compound  space group  system  method  remark  result
isolated slab with 12 metal-atom layers built from bulk P42/nmc Hf0.5Zr0.5O2 in the (100) orientation  -  indexed on a 3.6 × 3.6 × 5.2 Å cell, Hf and Zr in alternate planes, bare  r2SCAN+rVV10  not checked against measurements; it may have no barrier to the lower form; only metastable  mean cation Bader charge in cation layer 7 (counted from the face with the higher vacuum level) 2.68 e; mean cation Bader charge in cation layer 8 (counted from the face with the higher vacuum level) 2.67 e; mean cation Bader charge in cation layer 9 (counted from the face with the higher vacuum level) 2.68 e; mean cation Bader charge in cation layer 10 (counted from the face with the higher vacuum level) 2.65 e; mean cation Bader charge in cation layer 11 (counted from the face with the higher vacuum level) 2.64 e; mean cation Bader charge in cation layer 12 (counted from the face with the higher vacuum level) 2.61 e
O vacancy occupied by a single H atom in amorphous In-Ga-Zn-O (In:Ga:Zn = 1:4:1)  -  charge -1, with H bonded to Ga at 1.57 Å, and 2.40 Å from the nearest O  DFT-r2SCAN  a learned potential made the glass; this method's wavenumbers just missed their lab check  highest harmonic wavenumber of H 1922 cm-1; Bader charge of H -0.47 e
TiN  Fm-3m  F migration by the interstitial mechanism, at the highest saddle for diffusion in three dimensions, F next to 4 Ti and 2 N, host N displaced off the lattice sites  DFT-r2SCAN  -  shortest F-Ti distance 1.87 Å; shortest F-N distance 1.95 Å; distance of F from the nearest ideal N site (a vacated one) 1.17 Å; length of F's hop 2.12 Å
the reaction MoO2(HCl)(NH2)* → MoO2(NH2)* + HCl* on Mo/N-terminated β-Mo2N(001)  -  -  optB88-vdW//rev-vdW-DF2  this method puts whole depositions too far uphill; a bond is so stretched that an adsorbate may be little more than its pieces  reaction energy (each species adsorbed separately) -0.14 eV
Cl at the fcc Rh Σ9 (114)[1-10] symmetric tilt GB  -  substituting for Rh 1.4 Å from the boundary plane, one solute atom per 1.23 nm²  DFT-r2SCAN  this method missed its lab check  segregation energy from a substitutional site in bulk Rh (negative if bound) -0.80 eV
cleavage of the InCl2–OH bond in gas-phase InCl2(OH)  -  -  r2SCAN-D4//ωB97X-D3(BJ)  not checked against measurements  bond dissociation energy at 0 K 3.33 eV
(001)-oriented freestanding β-Ga2O3 (C2/m) film 6 cation layers thick  -  indexed on a 12.2 × 3.0 × 5.8 Å cell, 2×1 cell, with 2 H2O taken up on each face per 37 Å² cell  LDA on r2SCAN+rVV10 geometries  the same calculation in r2SCAN+rVV10 missed its lab check  surface energy (mean of both faces, relative to the crystal and free H2O at 0 K) -0.39 J/m²; energy change from the bare film (per H2O taken up, negative if favorable) -2.430 eV
clean (0001) surface of ruthenium  -  reaction [C2H3O2]* + Ru(cymene)(chd) → [C2H3O2]Ru(cymene)* + chd (Ru(cymene)(chd) = (1,3-cyclohexadiene)(p-cymene)ruthenium) at a full inhibitor layer of acetic acid (bound by AcOH → C2H3O2* + ½ H2; 7.6 per nm²), less one molecule per cell,, 1.57 nm² cell, gas at 10 Pa  transition-state theory on optB88-vdW//r2SCAN+rVV10  not checked against measurements; a spectator ligand has slipped on or left its metal; an unconfirmed saddle; with estimated vibrations  log10 of the rate constant of the reaction from the adsorbed state in s⁻¹ (250 °C) -10.9
(0001)-oriented α-Al2O3 with its surface hydroxylated to 15.3 bridging OH per nm²  -  O atom (in C3H8AlO2; bonded to H and Al) of the adsorbed product of the step O-AlMe(OiPr)* + H2O → O-Al(OH)(OiPr)* + CH4 (earlier: AlMe2(OiPr) monomer binds at O-H and loses Me as CH4), coverage 0.73 per nm²  PBEsol ΔSCF on r2SCAN+rVV10 geometries  not checked against measurements; the product may have lower forms  core-level O 1s binding-energy shift (relative to O bonded to 2 H in gaseous H2O) -4.57 eV
reduced-density amorphous InGaZnO4 (ρ = 4.75 g cm⁻³)  -  Ga atom (bonded to 4 O at 1.83 to 1.89 Å), defect-free, quenched sample 4  r2SCAN with semicore states  such values missed their lab check; a learned potential made the glass  quadrupole coupling C_Q of ⁷¹Ga 15.9 MHz
zinc blende GaN with Mg on 25% of the cation sites and Ta on 12.5% of the cation sites  -  stress-free, one quasi-random Ga30Mg12Ta6N48 cell  DFT (LDA)  not checked against measurements  lattice constant a 4.551 Å
gaseous GeF(OH)3  -  name: fluorotrihydroxygermane  ωB97M-V without VV10//ωB97X-D3(BJ)  -  dipole moment 0.85 D
β-silicon nitride  -  La-on-Si substitution, charge -1, La relaxed off the site, like an interstitial beside a vacancy  DFT-PBEsol  its small supercell probably lowers the symmetry  distance from La to N (the 5th nearest N among the neighbors of La and of its starting site) 3.99 Å; stretching force constant between La and N (the 5th nearest N among the neighbors of La and of its starting site) -0.5 eV/Å²
the sublimation 1/2 Ti2(OiPr)4Cl4(s) → TiC6Cl2H14O2(g)  -  molecular crystal, space group P21/c, 2 formula units per primitive cell  PBE0-D4//rev-vdW-DF2  the same calculation in rev-vdW-DF2 missed its lab check on differences between like compounds  static sublimation energy (no vibrations) 91.9 kJ/mol; sublimation enthalpy at 298 K 86.7 kJ/mol
a-InGaZnO (In:Ga:Zn = 2:3:1)  -  O atom (bonded to 3 In and 1 Ga; 3.17 Å from the defect) at an O vacancy holding two H (charge +2; as one H on metal and a hydroxyl; the missing O was bonded to 2 In, 1 Ga and 1 Zn; nearest metals Ga at 1.8 Å, In at 2.2 Å, Zn at 2.5 Å, In at 2.5 Å and In at 3.6 Å)  LAK on r2SCAN geometries  such values missed their lab check; a learned potential made the glass; the sign means little, as η is near 1  quadrupole coupling C_Q of ¹⁷O 2.17 MHz
hydrogen transfer from adsorbed CH3CH to the Si-terminated HfSi(210) surface (b < c < a setting) to form adsorbed CH3C  -  -  r2SCAN+rVV10//rev-vdW-DF2  the same calculation in rev-vdW-DF2 missed its lab check  activation barrier from the adsorbed reactant 1.15 eV
monoclinic zirconia  P2_1/c, monoclinic  Os-on-Zr substitution, net spin 1 μB at charge -3 and 0 μB at charge -4, in a metastable form at charge -4  HISS  one charge is never the lowest (negative U); it has rearranged away from the named sites; this method missed its lab check  transition level above valence band (-3/-4) 6.03 eV; transition level below conduction band (-3/-4) 0.11 eV
amorphous In-Ga-Zn oxide (In:Ga:Zn = 5:1:6)  -  Ga atom (bonded to 4 O at 1.82 to 1.92 Å), defect-free, quenched sample 2  HSE06 on r2SCAN geometries  such values missed their lab check; a learned potential made the glass  quadrupole coupling C_Q of ⁷¹Ga -16.6 MHz
molybdenite (molybdenum disulfide)  P6_3/mmc, hexagonal  defect pair of an O-on-S substitution and a W-on-Mo substitution, 2H polytype, at the measured lattice, charge 0, Cs symmetry, local vibrational mode: the 3rd highest of 3  RPBE  may lie within the host's longitudinal optical band  harmonic wavenumber 466 cm-1
aqueous conversion of C2H8O7P2 (singlet, closed by a hydrogen bond from an acidic OH to another of its oxygens, protonated at alcohol O and phosphoryl O ×4) to C2H8O7P2 (singlet, protonated at alcohol O and phosphoryl O ×4)  -  ligand, in any protonation state: 1-hydroxyethane-1,1-diphosphonate  ωB97M-V/SMD//B3LYP-D4 with no outer waters  not checked against measurements  standard Gibbs energy change at 25 °C 6.8 kJ/mol
polar orthorhombic HfO2 containing Si on 6.25% of cation sites and uncompensated V_O on 3.12% of O sites  -  stress-free, one quasi-random Hf30Si2O62 cell, uniform polarization reversal with the polar and spacer layers swapping roles  DFT (LDA)  the same calculation in r2SCAN+rVV10 missed its lab check; real films switch at far lower fields  intrinsic coercive field from the path's steepest slope (forward) 18.2 MV/cm; intrinsic coercive field from the path's steepest slope (backward) 5.3 MV/cm
one N atom replacing one O atom in amorphous In-Zn oxide (In:Zn atomic ratio 2:1)  -  at an O site originally bonded to Zn at 1.94 Å, Zn at 2.03 Å, In at 2.19 Å, In at 2.20 Å  HSE06 (relaxed in HSE06)  a learned potential made the glass; not checked against measurements, and a related check on crystals missed; one site in one model; the glass itself moved as HSE06 relaxed it  transition level above valence band (+1/-1) 1.44 eV
O interstitial in amorphous In-Zn-O (In:Zn = 5:1)  -  at a site where it rests at charge 0 as a peroxide ion, with O bonded to In at 2.19 Å, In at 2.20 Å, In at 2.64 Å, and O bonded to In at 2.13 Å, In at 2.29 Å  DFT-r2SCAN  a learned potential made the glass; not checked against measurements, and a related check on crystals missed; one site in one model; includes a lasting rearrangement of the glass  transition level above valence band (0/-2) 0.89 eV
the reaction CO2* → CO* + O* on Co/Si-terminated CoSi2(110)  -  -  r2SCAN+rVV10//rev-vdW-DF2  the same calculation in rev-vdW-DF2 missed its lab check  activation barrier from the adsorbed reactant 0.59 eV; energy of the transition state relative to the gas-phase reactant -0.38 eV